Calculated properties

Compound	Space group	Case	Functional	Remark	Calculated smallest direct gap [eV]	experiment
wurtzite SnC	P63mc	-	DFT (PBEsol)	-	0.985	-
SnSi2Ge3	Imm2	+2.4% (001) biaxial strain	DFT (r2SCAN)	-	0.402	-
PZT 50/50	Pmm2	+4.5% (001) biaxial strain	hybrid DFT (HSE06)	doubtful: the cells may differ in a second way, such as a distortion that only some of them made, so their differences needn't come from the stated change	3.683	-
Zn2SeTe	P-4m2	-1% uniaxial deformation along [110]	DFT (PBE)	-	0.835	unstrained ZnSe0.5Te0.5 (alloy, F-43m): band gap = 2.3 eV
carbon	R-3	-	HSE06@PBE	-	5.981	C (diamond, Fd-3m): smallest direct gap = 7.3 eV (Γ25'v to Γ15c)
Zn2CdSSe2	P3m1	under 1 GPa pressure	GW (G₀W₀@PBE)	-	2.009	-
BiSb3Se6	-	sheet	GLLB-SC	-	1.511	-
Mg2GeSiN4	Pc	under 10 GPa pressure	DFT (PBEsol)	-	3.997	-
MoHfO5	Pmn2_1	+2.4% uniaxial deformation along [010]	DFT (PBE)	-	0.701	-
Zr2LaKO6	Pmm2	under 6 GPa pressure	HSE06@PBE	-	5.343	-
AlGa4In3As8	Pm	+2% (001) biaxial strain	DFT (r2SCAN)	-	0.351	-
Mo4S5Se3	Cm	-1.2% (100) biaxial strain	vdW-DF2	-	1.256	-
dicalcium stannide	Pnma	under +1.5% shear between [010] and [100]	DFT (r2SCAN)	-	0.263	unstrained Ca2Sn (PbCl2 type, Pnma): band gap = 0.9 eV
B3P2As	I-4m2	under uniaxial strain of +1% in the [100] direction, other dimensions fixed	HSE06@PBE	-	1.781	-
In2GaBN4	Pm	-	DFT (r2SCAN)	-	1.080	-
HfZrSeS3O2	-	sheet, +1% biaxial strain in its plane	HSEsol	-	2.438	-
Sn2S3Se	Pmc21	+1.2% uniaxial strain along [010]	HSE06@PBE	-	1.565	-
PbCsBr2I	P4/mmm	under uniaxial strain of +1.6% in the [110] direction, other dimensions fixed	DFT (PBEsol)	-	1.337	-
GaInSe2	R3m	-	PBE+D3(BJ)	-	0.361	-
MoSnCaO6	P312	-	DFT (LDA)	-	2.069	-
Ga3N2P	Imm2	-	DFT (r2SCAN)	-	0.668	-
Sn3HfO8	Cmmm	-1.5% biaxial (001) strain at constant perpendicular cell length	mBJ	-	3.677	-
SiGe	P3m1	under 1 GPa pressure	GW (G₀W₀@PBE)	-	1.149	-
2H-silicon carbide	-	-0.75% (0001) biaxial strain	HSE06@PBE	-	5.187	unstrained SiC (cubic, F-43m): smallest direct gap = 6.0 eV (300 K)